Calculated properties

| crystal | symmetry | case | theory | remark | result |
|---|---|---|---|---|---|
| Bi2MnTe4 | - | neutral Te vacancy defect (VTe) (next to 3 Mn) in a sheet, supercell of 28 atoms at an in-plane biaxial strain of +0.8% | GGA-PBEsol | doubtful: the moment doesn't fit the electron count, so bands are partly filled on this k-mesh | net spin moment of the cell 19.59 μB; largest spin moment on one atom 4.037 μB |
| AlLuO3 | R3c | - | mBJ | doubtful | hole mass (harmonic mean over directions) 2.078 m_e |